Simulation summary

According to PBE, rhombohedral HfTi2Nb2N5 in R3m (-1% uniaxial strain along [0001]) has a cell parameter a of 3.100 Å, a unit-cell edge length c of 37.73 Å, a theoretical density of 8.410 g/cm3, a nearest-neighbor distance averaged over all atoms of 2.180 Å, a shortest Nb–neighbor distance in the first coordination shell of 2.200 Å and a distance from Nb to its farthest first-shell neighbor of 2.221 Å.
At the PBE level, cubic BN in F-43m shows a B0 of 372 GPa. Experimentally, it has a bulk modulus of 369 GPa (cubic).
At the PW91 level, Mn2Pt2GaBi in R3m (no spin) (remark: doubtful: it includes the strain energy of another functional's geometry) shows an energy relative to the FM-initialized state of 1462 meV per Mn atom.
According to PW91, rhombohedral ScGaP2 in R-3m has a formation energy per atom of -0.63 eV atom⁻¹.
At the PET-OMAD-S (machine-learned potential) level, rhombohedral Ga7As6Sb in R3m shows a G_VRH of 35.64 GPa, a polycrystalline Young's modulus (Hill) of 89.18 GPa, an elastic tensor component C11 of 112.8 GPa, an elastic tensor component C12 of 34.98 GPa, an elastic tensor component C13 of 29.45 GPa and an elastic tensor component C33 of 123.7 GPa.
At the PBEsol level, Cu2Sb-type MnAlGe (-3% uniaxial strain along [001], other dimensions held) shows a nearest-neighbor distance averaged over all atoms of 2.462 Å, a shortest Al–neighbor distance in the first coordination shell of 2.460 Å and a distance from Al to its farthest first-shell neighbor of 2.723 Å.
According to PBE, ErMn2C2 in C2/c has a formation energy per atom of -0.07 eV atom⁻¹.
At the PBE level, cubic perovskite YAlO3 shows a conduction-band effective mass of 0.46 mₑ.